{"formula": "SrZr(BO3)2", "sg": "R-3", "xc": "HSE06", "computed band gap [eV]": 6.53}